DFT results

When ZnNaAsO<sub>4</sub> [I-4, no. 82] (ε_[100] = +2%, uniaxial) is calculated with DFT-r2SCAN, the cell volume per atom is 14.2 Å^3/atom.

We ran optB88-vdW on Sn<sub>2</sub>MgGeO<sub>4</sub> [I4mm, no. 107] and found that its enthalpy of formation is -1.63 eV per atom.